First-principles data

According to r²SCAN, an Al_Si center in alpha-quartz SiO2 (most stable geometry for each charge state) (remark: the supercell may bias an open shell's anisotropy; not checked against measurements) has a lowest eigenvalue of the elastic dipole tensor in charge state +1, with the Fermi level at the VBM (positive for lattice expansion) of 0.6 eV, an intermediate principal component of the defect elastic dipole in charge state +1, Fermi energy at the valence-band maximum, positive for a defect that expands the host of 2.2 eV and a largest principal elastic dipole component, q = +1, Fermi level referenced to and set at the VBM (positive sign for lattice dilation) of 4.0 eV.
According to HSE, a C_N center in wurtzite AlN (most stable geometry for each charge state) (remark: not checked against measurements) has a lowest eigenvalue of the elastic dipole tensor in charge state +1, with the Fermi level at the VBM (positive for lattice expansion) of 1.0 eV, an intermediate principal component of the defect elastic dipole in charge state +1, Fermi energy at the valence-band maximum, positive for a defect that expands the host of 7.5 eV and a largest principal elastic dipole component, q = +1, Fermi level referenced to and set at the VBM (positive sign for lattice dilation) of 9.4 eV.
At the r²SCAN level, an In_i center in ferroelectric orthorhombic HfO2 (lowest-energy structure on the migration pathway) (remark: depends on the cell's size; not checked against measurements) shows a lowest eigenvalue of the elastic dipole tensor in charge state +3, with the Fermi level at the VBM (positive for lattice expansion) of 26.3 eV, an intermediate principal component of the defect elastic dipole in charge state +3, Fermi energy at the valence-band maximum, positive for a defect that expands the host of 31.9 eV and a largest principal elastic dipole component, q = +3, Fermi level referenced to and set at the VBM (positive sign for lattice dilation) of 50.5 eV.
According to r²SCAN, a Ga_Si center in 4H-SiC (most stable geometry for each charge state) (remark: not checked against measurements) has an algebraically smallest eigenvalue of Pij, the elastic dipole tensor, in the 0 charge state (positive if the crystal expands) of 0.4 eV, a second-largest principal component of the elastic dipole tensor for charge state 0 (positive if the defect expands the lattice) of 8.7 eV and a largest principal value of the elastic dipole tensor in charge state 0 (positive for lattice expansion) of 8.7 eV.
According to r²SCAN, interstitial O next to interstitial O in monoclinic ZrO2 (P21/c) (in its lowest form at each charge) (remark: not checked against measurements) has a lowest eigenvalue of the elastic dipole tensor in charge state +2, with the Fermi level at the VBM (positive for lattice expansion) of 4.1 eV, an intermediate principal component of the defect elastic dipole in charge state +2, Fermi energy at the valence-band maximum, positive for a defect that expands the host of 12.4 eV and a largest principal elastic dipole component, q = +2, Fermi level referenced to and set at the VBM (positive sign for lattice dilation) of 15.4 eV.
According to DD-r²SCAN, an As_Al center in sapphire (Al2O3) (most stable geometry for each charge state) (remark: not checked against measurements) has an algebraically smallest eigenvalue of Pij, the elastic dipole tensor, in the 0 charge state (positive if the crystal expands) of 11.3 eV, a second-largest principal component of the elastic dipole tensor for charge state 0 (positive if the defect expands the lattice) of 18.1 eV and a largest principal value of the elastic dipole tensor in charge state 0 (positive for lattice expansion) of 18.1 eV.
According to HSE, a Ge_i center in cubic In2O3 (lowest-energy structure on the migration pathway) (remark: a rival form or path lies close; not checked against measurements) has a lowest eigenvalue of the elastic dipole tensor in charge state +2, with the Fermi level at the VBM (positive for lattice expansion) of 14.1 eV, an intermediate principal component of the defect elastic dipole in charge state +2, Fermi energy at the valence-band maximum, positive for a defect that expands the host of 14.1 eV and a largest principal elastic dipole component, q = +2, Fermi level referenced to and set at the VBM (positive sign for lattice dilation) of 25.8 eV.
According to r²SCAN, the Vac_O–Vac_O complex in alpha-quartz GeO2 (most stable geometry for each charge state) (remark: the supercell may bias an open shell's anisotropy; not checked against measurements) has a lowest eigenvalue of the elastic dipole tensor in charge state -1, with the Fermi level at the VBM (positive for lattice expansion) of -4.6 eV, an intermediate principal component of the defect elastic dipole in charge state -1, Fermi energy at the valence-band maximum, positive for a defect that expands the host of -1.1 eV and a largest principal elastic dipole component, q = -1, Fermi level referenced to and set at the VBM (positive sign for lattice dilation) of -0.6 eV.
At the DD-r²SCAN level, interstitial O next to interstitial O in beta-Ga2O3 (C2/m) (in its lowest form at each charge) (remark: not checked against measurements) shows an algebraically smallest eigenvalue of Pij, the elastic dipole tensor, in the 0 charge state (positive if the crystal expands) of 7.3 eV, a second-largest principal component of the elastic dipole tensor for charge state 0 (positive if the defect expands the lattice) of 14.0 eV and a largest principal value of the elastic dipole tensor in charge state 0 (positive for lattice expansion) of 45.8 eV.
At the DD-r²SCAN level, a Cu_Si center in Si-I (most stable geometry for each charge state) (remark: the spin is unsure) shows a lowest eigenvalue of the elastic dipole tensor in charge state +1, with the Fermi level at the VBM (positive for lattice expansion) of -6.9 eV, an intermediate principal component of the defect elastic dipole in charge state +1, Fermi energy at the valence-band maximum, positive for a defect that expands the host of -6.9 eV and a largest principal elastic dipole component, q = +1, Fermi level referenced to and set at the VBM (positive sign for lattice dilation) of 7.6 eV.
At the DD-r²SCAN level, the Vac_O–N_O complex in B4 ZnO (most stable geometry for each charge state) (remark: not checked against measurements) shows a lowest eigenvalue of the elastic dipole tensor in charge state +2, with the Fermi level at the VBM (positive for lattice expansion) of 13.1 eV, an intermediate principal component of the defect elastic dipole in charge state +2, Fermi energy at the valence-band maximum, positive for a defect that expands the host of 13.2 eV and a largest principal elastic dipole component, q = +2, Fermi level referenced to and set at the VBM (positive sign for lattice dilation) of 17.7 eV.
At the HSE level, a H_i center in hafnon (HfSiO4) (lowest-energy structure on the migration pathway) (remark: not checked against measurements) shows a lowest eigenvalue of the elastic dipole tensor in charge state -1, with the Fermi level at the VBM (positive for lattice expansion) of -2.8 eV, an intermediate principal component of the defect elastic dipole in charge state -1, Fermi energy at the valence-band maximum, positive for a defect that expands the host of 4.5 eV and a largest principal elastic dipole component, q = -1, Fermi level referenced to and set at the VBM (positive sign for lattice dilation) of 13.6 eV.
According to HSE, a H_i center in ZnTe (F-43m) (most stable geometry for each charge state) (remark: not checked against measurements) has a lowest eigenvalue of the elastic dipole tensor in charge state -1, with the Fermi level at the VBM (positive for lattice expansion) of 0.4 eV, an intermediate principal component of the defect elastic dipole in charge state -1, Fermi energy at the valence-band maximum, positive for a defect that expands the host of 1.7 eV and a largest principal elastic dipole component, q = -1, Fermi level referenced to and set at the VBM (positive sign for lattice dilation) of 2.0 eV.
At the r²SCAN level, P on Ge's site next to Sb on Si's site in zinc-blende SiGe (F-43m) (an ordered alloy, in its lowest form at each charge) (remark: not checked against measurements) shows an algebraically smallest eigenvalue of Pij, the elastic dipole tensor, in the 0 charge state (positive if the crystal expands) of 1.5 eV, a second-largest principal component of the elastic dipole tensor for charge state 0 (positive if the defect expands the lattice) of 1.5 eV and a largest principal value of the elastic dipole tensor in charge state 0 (positive for lattice expansion) of 12.3 eV.
At the DD-r²SCAN level, a Co_Ti center in anatase (TiO2) (most stable geometry for each charge state) (remark: the supercell may bias an open shell's anisotropy; not checked against measurements) shows a lowest eigenvalue of the elastic dipole tensor in charge state -2, with the Fermi level at the VBM (positive for lattice expansion) of 1.8 eV, an intermediate principal component of the defect elastic dipole in charge state -2, Fermi energy at the valence-band maximum, positive for a defect that expands the host of 9.8 eV and a largest principal elastic dipole component, q = -2, Fermi level referenced to and set at the VBM (positive sign for lattice dilation) of 9.8 eV.
At the GGA-PBEsol level, the Vac_Ru–Ni_Ru complex in hexagonal close-packed Ru (lowest-energy structure on the migration pathway) (remark: a rival form or path lies close; this method missed its lab check) shows a lowest eigenvalue of the elastic dipole tensor (positive for lattice expansion) of -15.1 eV, a second-largest principal component of the elastic dipole tensor (positive if the defect expands the lattice) of -14.6 eV and a maximum eigenvalue of the elastic dipole tensor Pij (positive = expansive) of -11.2 eV.